## (101)-oriented monoclinic Bi3AsTe3 surface (No. 11), Bi-terminated, with AsTe3 beneath, from the bulk band edges
r²SCAN+rVV10 results
E_vac − E_CBM: 4.47 eV

## triclinic C16H15NO3S2 (No. 2), V_O, 2i site at (0.31, 0.59, 0.28)
r²SCAN+rVV10 with HSE06 band edges results
E(0/−) - E_VBM: 2.87 eV
E_CBM - E(0/−): 0.48 eV

## GaP1−xAsx (x = 0.893) (No. 186), randomly mixed alloy
r2SCAN results
enthalpy of formation: -0.45 eV/atom

## tetragonal SrZnAsF (No. 129), C_As
r²SCAN with HSE06 band edges results
remark: further charges may be stable
no. of unpaired electrons for defect charge 0: 1
no. of unpaired electrons for defect charge -1: 0.00